DFT results

According to r2SCAN+rVV10, MgMnF5 [P-1] has a mass density of 3.40 g/cm^3, a ΔE vs. competing phases of 42 meV/atom and a cohesive energy of 4.64 eV atom⁻¹. According to r2SCAN, pyroxene CaZnGe2O6 has a mass density of 4.81 g/cm^3, a ΔE vs. competing phases of 16 meV/atom and a cohesive energy of 4.95 eV atom⁻¹. At the rev-vdW-DF2 level, InSbSe [Pnma] shows a mass density of 5.89 g/cm^3 and a ΔE vs. competing phases of -10 meV/atom. According to r2SCAN+rVV10, In3AsSe6 [P-1] has a mass density of 5.40 g/cm^3, a ΔE vs. competing phases of 34 meV/atom and a cohesive energy of 3.21 eV atom⁻¹. According to r2SCAN, MgP2 [P43212] has a mass density of 2.07 g/cm^3, a ΔE vs. competing phases of 60 meV/atom and a cohesive energy of 3.31 eV atom⁻¹. According to r2SCAN, CaGa4O7 [C2/c] has a mass density of 4.41 g/cm^3, a ΔE vs. competing phases of -2 meV/atom and a cohesive energy of 5.08 eV atom⁻¹. At the r2SCAN level, Hf5Zr3N2 [C2/m] shows a mass density of 10.57 g/cm^3, a ΔE vs. competing phases of 9 meV/atom, a cohesive energy of 6.68 eV atom⁻¹ and a density of states at the Fermi energy of 0.54 per eV per atom. At the r2SCAN level, AuInSe2 [I-42m] shows a mass density of 6.74 g/cm^3, a ΔE vs. competing phases of -9 meV/atom and a cohesive energy of 3.19 eV atom⁻¹. When LiBeAs (P4/nmm) is measured, the density is 3.41 g/cm³ (ZrSiS type, single crystal). According to r2SCAN+rVV10, LiBeAs [P4/nmm] has a mass density of 3.52 g/cm^3, a ΔE vs. competing phases of -113 meV/atom and a cohesive energy of 3.43 eV atom⁻¹. According to r2SCAN, TiP-type HfAs has a mass density of 10.68 g/cm^3, a ΔE vs. competing phases of -194 meV/atom, a cohesive energy of 5.81 eV atom⁻¹ and a density of states at the Fermi energy of 0.29 per eV per atom. At the r2SCAN level, BaPt [P63/mmc] shows a mass density of 9.05 g/cm^3, a ΔE vs. competing phases of -44 meV/atom, a cohesive energy of 4.74 eV atom⁻¹ and a density of states at the Fermi energy of 0.25 per eV per atom. According to r2SCAN+rVV10, BaZnOTe [Cmcm] has a mass density of 6.21 g/cm^3, a ΔE vs. competing phases of 72 meV/atom and a cohesive energy of 4.13 eV atom⁻¹. At the r2SCAN+rVV10 level, (H3O)4HfTaF12 [P-1] shows a mass density of 3.68 g/cm^3, a ΔE vs. competing phases of 77 meV/atom and a cohesive energy of 4.30 eV atom⁻¹. At the r2SCAN level, Ir8As23P [Pm] shows a mass density of 8.92 g/cm^3, a ΔE vs. competing phases of 4 meV/atom and a cohesive energy of 4.45 eV atom⁻¹. According to r2SCAN, CaMgTi2O6 [P42mc] has a mass density of 4.03 g/cm^3 and a cohesive energy of 6.34 eV atom⁻¹. At the r2SCAN level, Bi2OsO6 [C2/c] shows a mass density of 9.96 g/cm^3, a ΔE vs. competing phases of -17 meV/atom, a cohesive energy of 4.54 eV atom⁻¹ and a density of states at the Fermi energy of 0.23 per eV per atom. According to r2SCAN+rVV10, Cu2TcI6 [R-3] has a mass density of 5.74 g/cm^3, a ΔE vs. competing phases of 27 meV/atom and a cohesive energy of 2.81 eV atom⁻¹. According to r2SCAN+rVV10, Ir4Si5 [P21/m] has a mass density of 11.66 g/cm^3, a ΔE vs. competing phases of -3 meV/atom, a cohesive energy of 6.76 eV atom⁻¹ and a density of states at the Fermi energy of 0.14 per eV per atom. When Cu2CdSnS4 (I-42m) is measured, the density is 4.766 g/cm³ (tetragonal, X-ray density). At the r2SCAN+rVV10 level, stannite Cu2CdSnS4 shows a mass density of 4.83 g/cm^3, a ΔE vs. competing phases of 7 meV/atom and a cohesive energy of 3.70 eV atom⁻¹. According to r2SCAN, Cd31TiO16Te16 [C2] has a mass density of 6.36 g/cm^3, a ΔE vs. competing phases of 173 meV/atom, a cohesive energy of 2.69 eV atom⁻¹ and a density of states at the Fermi energy of 0.04 per eV per atom. According to r2SCAN+rVV10, Ca5Sb2Te2 [Cmce] has a mass density of 4.15 g/cm^3, a ΔE vs. competing phases of 32 meV/atom and a cohesive energy of 3.92 eV atom⁻¹. According to r2SCAN, Mg16Cr7NbN24 [Pm] has a mass density of 3.44 g/cm^3, a ΔE vs. competing phases of 36 meV/atom and a cohesive energy of 4.49 eV atom⁻¹. According to r2SCAN+rVV10, PrCuGa3 [I4mm] has a mass density of 7.48 g/cm^3, a ΔE vs. competing phases of -39 meV/atom and a density of states at the Fermi energy of 0.27 per eV per atom. At the r2SCAN level, ErAgPb [P-62m] shows a mass density of 11.13 g/cm^3, a ΔE vs. competing phases of 23 meV/atom and a density of states at the Fermi energy of 0.13 per eV per atom.